First-principles data

Within r2SCAN, Sr2AlSbO6 [C2/m, No. 12] is found to have an enthalpy of formation of -2.79 eV atom⁻¹.